First-principles data

•N=Si2 center near the Si3N4 interface with polar Al0.25Ga0.75N surfaces, 3.4 Å into the amorphous Si3N4 from interface 2, the N face, (000-1), of Al0.25Ga0.75N against Si3N4, Fermi level at the VBM of Al0.25Ga0.75N, against H2 molecules; HISS (remark: one site in one model; not checked against measurements); E_form(q = 0) with respect to the H-passivated site: 2.25 eV; E_form(q = -1) with respect to the H-passivated site: 4.62 eV
Si dangling bond with two N and one O back bonds near the Si(001)/Si4O5N2 interface, 1.9 Å into a-Si4O5N2 from interface 1, EF = E_VBM(Si), H2 molecule reference; HISS (remark: one site in one model; not checked against measurements); E_form(q = +1) with respect to the H-passivated site: 0.62 eV; E_form(q = 0) with respect to the H-passivated site: 1.91 eV; E_form(q = -1) with respect to the H-passivated site: 3.89 eV
a Si dangling bond (backed by two O and one Si) near the interface of SiO2 on Si(110), 1.4 Å into the amorphous SiO2 from interface 1, Fermi level at the VBM of Si, against H2 molecules; HISS (remark: one site in one model; not checked against measurements); E_form(q = +1) with respect to the H-passivated site: 0.86 eV; E_form(q = 0) with respect to the H-passivated site: 1.63 eV; E_form(q = -1) with respect to the H-passivated site: 3.55 eV
dangling bond of N3≡Ga• type near the GaN(0001)/HfO2 interface, in GaN, 0.7 Å from interface 1 (HfO2 on Ga-face GaN(0001)), EF at the GaN VBM, referenced to molecular H2; r2SCAN meta-GGA (remark: one site in one model; not checked against measurements); E_form(q = +1) with respect to the H-passivated site: -0.98 eV; E_form(q = 0) with respect to the H-passivated site: 1.20 eV; E_form(q = -1) with respect to the H-passivated site: 3.88 eV
a Si dangling bond (backed by two Si and one O) near the interface of HfO2/SiO2 on Si(001), 0.5 Å into the Si from interface 4, the lower (001) face of Si against SiO2, Fermi level at the VBM of Si, against H2 molecules; HSE06 hybrid DFT (remark: one site in one model; not checked against measurements); E_form(q = +1) with respect to the H-passivated site: 1.13 eV; E_form(q = 0) with respect to the H-passivated site: 1.37 eV; E_form(q = -1) with respect to the H-passivated site: 2.47 eV
near-interface N-Si2 dangling bond in the Si3N4/Si(111) system, 3.1 Å into a-Si3N4 from interface 2, EF = E_VBM(Si), H2 molecule reference; r2SCAN meta-GGA (remark: one site in one model; not checked against measurements); E_form(q = -1) with respect to the H-passivated site: 1.21 eV
Si dangling bond with back-bonds to two Si and one Ge near the interface between the HfO2/SiO2 bilayer and Si0.75Ge0.25(001) pseudomorphic to Si, 0.5 Å into the Si0.75Ge0.25 from interface 1, the upper (001) face of Si0.75Ge0.25 against SiO2, Fermi level at the VBM of Si0.75Ge0.25, against H2 molecules; HISS (remark: one site in one model; not checked against measurements); E_form(q = +1) with respect to the H-passivated site: 1.30 eV; E_form(q = 0) with respect to the H-passivated site: 1.26 eV; E_form(q = -1) with respect to the H-passivated site: 2.15 eV
trivalent germanium bonded to three other Ge atoms near the Ge(001)/GeO2 interface (nitrided GeO2), 0.9 Å into the Ge from interface 2, Fermi level at the VBM of Ge, against H2 molecules; HSE06 hybrid DFT (remark: one site in one model; not checked against measurements); E_form(q = +1) with respect to the H-passivated site: 0.95 eV; E_form(q = 0) with respect to the H-passivated site: 0.62 eV; E_form(q = -1) with respect to the H-passivated site: 0.68 eV
a C dangling bond (backed by three Si, a C adatom over a second-layer C) near the interface of SiO2 on the polar faces of 4H-SiC (model 2), 0.4 Å into the amorphous SiO2 from interface 1, the Si face, (0001), of 4H-SiC against SiO2, Fermi level at the VBM of 4H-SiC, against H2 molecules; HISS (remark: one site in one model; not checked against measurements); E_form(q = +1) with respect to the H-passivated site: -0.43 eV; E_form(q = 0) with respect to the H-passivated site: 2.45 eV; E_form(q = -1) with respect to the H-passivated site: 6.36 eV
In dangling-bond defect (two In–P back bonds, one In–O) in the interfacial region of Al2O3 on In-terminated InP(001), 0.3 Å into the InP from interface 2, the lower cation-terminated (001) face of InP against Al2O3, Fermi level at the VBM of InP, against H2 molecules; r2SCAN meta-GGA (remark: one site in one model; the defect moves or rebonds away from this site; not checked against measurements); E_form(q = +1) with respect to the H-passivated site: -0.90 eV
Ge dangling bond backed by two Si and one Ge near the interface of SiO2 on relaxed Si0.5Ge0.5(001), 0.5 Å into the Si0.5Ge0.5 from interface 2, Fermi level at the VBM of Si0.5Ge0.5, against H2 molecules; r2SCAN meta-GGA (remark: one site in one model; not checked against measurements); E_form(q = +1) with respect to the H-passivated site: 1.70 eV; E_form(q = 0) with respect to the H-passivated site: 0.99 eV; E_form(q = -1) with respect to the H-passivated site: 0.90 eV
O DB with three Hf back bonds near the amorphous HfO2/monolayer MoS2 interface, 2.0 Å into the amorphous HfO2 from interface 1, Fermi level at the VBM of monolayer MoS2, against H2 molecules; HSE06+D3(BJ) (remark: one site in one model; not checked against measurements); E_form(q = -1) with respect to the H-passivated site: 2.79 eV
Si dangling bond (backed by three N) near the interface of SiO2 on Si3N4 (model 2), 5.4 Å into the amorphous Si3N4 from interface 1, Fermi level at the VBM of amorphous Si3N4, against H2 molecules; HISS (remark: one site in one model; not checked against measurements); E_form(q = +1) with respect to the H-passivated site: -0.76 eV; E_form(q = 0) with respect to the H-passivated site: 1.50 eV
threefold-coordinated Ga with a dangling bond, bonded to two As and one O, near the interface of Al2O3 on the cation-terminated In0.5Ga0.5As(001) surface, 0.3 Å into the In0.5Ga0.5As from interface 2, the lower cation-terminated (001) face of In0.5Ga0.5As against Al2O3, Fermi level at the VBM of In0.5Ga0.5As, against H2 molecules; r2SCAN meta-GGA (remark: one site in one model; its depth differs with its charge; not checked against measurements); E_form(q = -1) with respect to the H-passivated site: 1.37 eV
a Si dangling bond (backed by three Si) near the interface of Si2N2O on Si(001), 1.0 Å into the Si from interface 2, Fermi level at the VBM of Si, against H2 molecules; HSE06 hybrid DFT (remark: one site in one model; not checked against measurements); E_form(q = +1) with respect to the H-passivated site: 1.05 eV; E_form(q = 0) with respect to the H-passivated site: 1.02 eV; E_form(q = -1) with respect to the H-passivated site: 1.95 eV
a Ga dangling bond (backed by three As) near the interface of HfO2 on GaAs(110), 0.9 Å into the GaAs from interface 2, the lower (110) face of GaAs against HfO2, Fermi level at the VBM of GaAs, against H2 molecules; HSE06 hybrid DFT (remark: one site in one model; not checked against measurements); E_form(q = +1) with respect to the H-passivated site: -0.34 eV; E_form(q = 0) with respect to the H-passivated site: 0.77 eV; E_form(q = -1) with respect to the H-passivated site: 1.91 eV